Computed values

Within DFT-r2SCAN, an H atom (neighbours In at 1.94 Å (which has 4 O), In at 1.97 Å (4 O); nearest O at 2.66 and 2.71 Å) at an O vacancy holding one H (charge +1; as H on metal; the missing O was bonded to 4 In; nearest metals In at 2.2 Å, In at 2.3 Å, In at 2.5 Å, In at 2.5 Å and Ga at 3.5 Å) in amorphous InGaZnO4 of low density (5.53 g/cm³) (remark: such values missed their lab check, which had only other elements; a learned potential made the glass) is found to have a C_Q (e²qQ/h) of ²H of -0.030 MHz and a quadrupolar asymmetry parameter η<sub>Q</sub> of 0.74.